Calculations on the (100) surface of TiSnO4 (Pmn21) (9.2 Å film) with DFT-PBEsol yield a calculated direct gap Eg,dir of 1.483 eV.
With PBE0@PBE, we obtain for ordered Hf0.5Zr0.5Se2 (No. 12) (remark: doubtful: the step to a band edge, which was taken from another method's bands, may not hold here) a calculated direct gap Eg,dir of 1.586 eV.
With PBE0, we obtain for a (010)-oriented surface of TiGeO4 (No. 65) (6.4 Å film) a calculated direct gap Eg,dir of 4.234 eV.
With PBE0@PBE, we obtain for ordered In0.75Ga0.25Se0.75S0.25 (No. 6) a calculated direct gap Eg,dir of 1.805 eV.
With PBE+D3(BJ), we obtain for a (010) surface slab of InAl2P3 (about 12 Å thick ({110} on the underlying cubic axes)) a calculated direct gap Eg,dir of 1.728 eV.
With DFT-r2SCAN, we obtain for a (010)-oriented surface of NaCdSb (No. 62) (4.7 Å film) a calculated direct gap Eg,dir of 0.899 eV.
Calculations on ordered Cd0.5Zn0.5Te (No. 160) with DFT-r2SCAN yield a calculated direct gap Eg,dir of 1.104 eV.
With vdW-DF-C09, we obtain for BaSrHf2O6 (I-42m) a calculated direct gap Eg,dir of 3.772 eV.
Calculations on a (11-20)-oriented surface of ordered Hg0.8Cd0.2Se0.2Te0.8 (No. 160) (9.1 Å film) with r2SCAN+rVV10 yield a calculated direct gap Eg,dir of 0.984 eV.
Calculations on a two-dimensional (2D) nanosheet of ZrSnS4 (No. 10) (2 layers) with LDA (VWN) (remark: doubtful: the gap is so narrow that the bands may be crossed or inverted) yield a calculated direct gap Eg,dir of 0.751 eV.
Calculations on a sheet of Sb2Te3 (R-3m) (2 layers) with PBE+D3(BJ) yield a calculated direct gap Eg,dir of 0.424 eV.
Calculations on the (101) surface of ZnGa2S4 (I-42m) (13.9 Å film) with HSE06+D4 yield a calculated direct gap Eg,dir of 3.105 eV.
Calculations on a (0001)-oriented surface of hexagonal La2O3 (6.0 Å film) with HSE06@PBE yield a calculated direct gap Eg,dir of 5.521 eV. In experiments on La2O3 (C-form, Ia-3), the optical gap is 5.6 eV (film, onset of strong absorption, UV absorption edge).
With HSE06@PBE, we obtain for a (001)-oriented surface of Li4NH (No. 88) (4.9 Å film) a calculated direct gap Eg,dir of 2.089 eV.
Calculations on a (11-20)-oriented surface of ordered PbS0.5Te0.5 (No. 166) (8.9 Å film) with HSEsol yield a calculated direct gap Eg,dir of 1.794 eV.
With DFT-PBEsol, we obtain for a (110)-oriented surface of Cs2SiF6 (No. 225) (12.5 Å film) a calculated direct gap Eg,dir of 6.570 eV.